optB88-vdW//rev-vdW-DF2 gives the reaction Cu(Cp)* → Cu* + (Cp)* on Al/Cu-terminated θ-CuAl2(101) (remark: this method puts whole depositions too far uphill) a reaction energy (each species adsorbed separately) of 0.07 eV.
rev-vdW-DF2 gives the surface reaction CH₃CH₂OH* → CH₃CH₂O* + H* on the (0001) face of ruthenium at an initial methylcyclopentadienyl (MeCp) coverage of 1.9 nm⁻² (1.59 nm² cell) (remark: this method missed its lab check on clean surfaces' barriers; any barrier to entering the layer is left out) an energy of the transition state relative to the gas-phase reactant of -0.22 eV.
binary-encounter-Bethe (BEB) theory on G0W0 levels//ωB97X-D3(BJ) predicts that gaseous PdCl2(cod) (name: dichloro(1,5-cyclooctadiene)palladium) (remark: not checked against measurements) has a total electron-impact ionization cross section at 70 eV of 34.1 Å², a total electron-impact ionization cross section at 100 eV of 33.1 Å², a total electron-impact ionization cross section at 200 eV of 26.2 Å², a total electron-impact ionization cross section at 500 eV of 15.3 Å² and a total electron-impact ionization cross section at 1000 eV of 9.29 Å².
RPBE on rescaled r2SCAN geometries predicts that a free-standing 0.76 nm diameter [100] nanowire of Cu3Al (Pmmn) (with the a axis shorter than b, 16 atoms per repeat, as Al4Cu12, 300 K, current along the wire) (remark: not checked against measurements) has a ballistic conductance of 5.22 G₀, a ballistic conductance per cross-sectional area of 0.841 ×10¹⁵ S/m², a ratio to the bulk's ballistic conductance per area of 0.830 and a ratio to the bulk's conductivity (at the same constant relaxation time) of 0.746.
LAK on r2SCAN geometries predicts that a Ga atom (bonded to 4 O; to 5 O without the defect; 3.21 Å from the defect) at an O vacancy (charge 0; the missing O was bonded to 1 In, 1 Ga and 1 Zn; nearest metals In at 2.3 Å, Zn at 2.3 Å, Ga at 2.6 Å, Ga at 2.6 Å and Zn at 3.2 Å) in amorphous 1:4:1 indium-gallium-zinc oxide (remark: such values missed their lab check; a learned potential made the glass; it may ionize in a larger cell; includes a lasting rearrangement of the glass) has a quadrupole coupling C_Q of ⁷¹Ga of -18.9 MHz.
r2SCAN+rVV10 on rev-vdW-DF2 geometries gives an ordered monolayer of the phosphonic acid C11H25O4P (R-PO(OH)2 → RPO3H* + ½ H2, R = 11-hydroxyundecyl) on (111) face of bare nickel (4.81 molecules per nm², 1 per cell) (remark: not checked against measurements) a reaction energy per molecule (from the uncoated surface and the gas, negative if favourable) of -2.81 eV and a work function of the uncoated surface of 5.02 eV.
r2SCAN with half a core hole predicts that an O atom (neighbours In at 2.04 Å (which has 5 O), In at 2.12 Å (5 O), In at 2.27 Å (6 O), Zn at 2.35 Å (5 O); 2.58 Å from the defect) at an O vacancy (charge +2; the missing O was bonded to 3 In and 1 Zn; nearest metals Zn at 2.1 Å, In at 2.4 Å, In at 2.5 Å, In at 2.6 Å and In at 3.1 Å) in amorphous In-Zn oxide (In:Zn = 5:1) (1 eV broadening, energy scale calibrated to ZnO's measured peak) (remark: such values missed their lab check; a learned potential made the glass) has an onset of the O K-edge absorption (where the cross-section reaches 0.25 Mb) of 530.90 eV, a centroid of the O K-edge absorption (over 528 to 548 eV) of 538.14 eV, a peak energy of the O K-edge absorption (1st of 3 peaks) of 533.5 eV, a peak energy of the O K-edge absorption (2nd of 3 peaks) of 537.4 eV and a peak energy of the O K-edge absorption (3rd of 3 peaks) of 541.2 eV.
ωB97M-V/C-PCM//B3LYP-D4 gives the aqueous cleavage of the Si-C bond of SiF3-C≡CH (a cluster model of a low-k film, as made or after a plasma) by water (3 further explicit waters, in pure water, associative path) (remark: this method missed its lab check; in ωB97M-V/SMD it lies below a neighboring minimum, so is no barrier from that side) a Gibbs energy of the second transition state relative to the separated reactants (H transfer, 25 °C) of 12.9 kJ/mol.
rev-vdW-DF2 with HSE06 band edges predicts that Fe on In's site in InAl3P4 (P-43m) (an ordered alloy, with the pure elements as reservoirs) (remark: not checked against measurements) has a formation energy with Fermi level in mid gap of 1.40 eV and a most stable charge with Fermi level in mid gap of 0.00 e.
HSE06//r2SCAN+rVV10 predicts that the removal of one surface atom as SrF2(g) on SrO-terminated tetragonal SrTiO₃(001), hydroxylated and reconstructed, with bridging OH (two Sr each) and lattice OH, plus 1.7 adsorbed HF per nm² (1.21 nm² cell) (remark: not checked against measurements; an upper bound) has a removal energy (at the easiest site found, with any ligands taken from the surface) of 3.82 eV.
PBEsol ΔSCF on r2SCAN+rVV10 geometries gives a C atom (in C5H14OSbSiTe; bonded to 2 H, O and C) of the adsorbed product of the step O-Sb(OEt)2* + Te(SiMe3)2 → O-Sb(OEt)(Te(SiMe3))* + SiMe3(OEt) (earlier: Sb(OEt)3 binds at O-H and loses OEt as EtOH) on α-cristobalite SiO2(101) with 4.9 single silanols per nm² (coverage 0.61 per nm²) (remark: not checked against measurements; the product may have lower forms; less sure, as electrons probably drifted into a level that the hole pulls down) a core-level C 1s binding-energy shift (relative to C bonded to 2 H, O and C in gaseous Sb(OEt)3) of 0.06 eV.
rev-vdW-DF2 with HSE06 band edges gives a magnesium interstitial in zinc-blende CdTe (with the pure elements as reservoirs) (remark: a lower state may be missing; not checked against measurements) a formation energy with Fermi level in mid gap of -0.19 eV and a most stable charge with Fermi level in mid gap of 2 e.